First-principles data

According to PBEsol, Cd4Te3Se in Cm has a mean distance from Se to its 4 nearest neighbours of 2.679 Å and a mean distance from Te to its 4 nearest neighbours of 2.801 Å.